At the PBEsol level, SnGe$_7$Si$_4$ (P3m1) shows an E$_{form}$ of 0.07 eV per atom. At the PBE level, isoferroplatinum (Pt$_3$Fe) (remark: not the ground state; without LO-TO splitting) shows a highest-frequency Γ mode without LO–TO splitting of 181 cm⁻¹. According to PBE, SnWO$_5$ (Pmn2$_1$) (remark: doubtful: it includes the strain energy of another functional's geometry) has an E$_{form}$ of -1.71 eV per atom. At the PBE level, a sheet of BiSb$_3$Te$_6$ (in-plane ε$_{xx}$ = ε$_{yy}$ = +3%) shows a mean distance to the closest neighbouring atom of 3.058 Å, a height difference Δz between the highest and lowest atoms of 7.244 Å, a minimum distance from Bi to its nearest neighbors of 3.122 Å and a largest Bi–ligand distance in the first coordination shell of 3.255 Å.